DFT results

1. reaction of aqueous H3PO4 with the B(NH2)2–NHB(NH2)2 cluster (BN model) breaking the B–N bond, extra explicit waters: 3, etchant: 1 M, mechanism: associative: ωB97M-V/SMD//B3LYP-D4 (remark: this method missed its lab check) IM3 adduct electronic energy (vs. free reactants) -119.7 kJ mol⁻¹, electronic energy of the fourth transition state (B–N bond breaking) with respect to the isolated reactants -84.4 kJ mol⁻¹, electronic energy of the post-reaction complex with respect to the separated reactants -183.3 kJ mol⁻¹
2. H3PO4-facilitated water attack on cluster-modeled SiO2 (Si(OSiH3)F2-OSiH3) with Si-O bond rupture in an aqueous medium, extra explicit waters: 3, etchant: 1 M, mechanism: associative: ωB97M-V/SMD//B3LYP-D4 (remark: this method missed its lab check) IM3 adduct electronic energy (vs. free reactants) -20.3 kJ mol⁻¹